First-principles data

crystal  space group  system  theory  remark  EA [eV]
ordered ScP0.5As0.5  R-3m  (11-20) facet, 3.8 Å thick  PBEsol  -  4.0
CaPS3  -  selenium at the phosphorus position (Se_P) in a sheet, substitution level 1/6  PBEsol  doubtful: the cell's symmetry or starting geometry may have kept it from a lower structure  5.8
Hg2Zn3S2Te3  Imm2  (010) facet, 8.5 Å thick  HSE06  -  3.9
KMgSbCl6  P312  (11-20) facet, 10.0 Å thick  r2SCAN+D3(BJ)  -  3.8
CsAuClF2  C2/m  (010) facet, 9.8 Å thick  HSEsol  -  4.7
PbGe2Br6  -  neutral missing bromine atom (V_Br) (next to 2 Ge and 1 Pb) in a sheet, simulation box of 27 atoms  r2SCAN  -  4.3
lead copper fluoride (PbCuF4)  C2/m  (010) facet, 8.6 Å thick  PBEsol  -  6.9
Al5P3AsSb  R3m  (11-20) facet, 8.0 Å thick  r2SCAN  -  4.2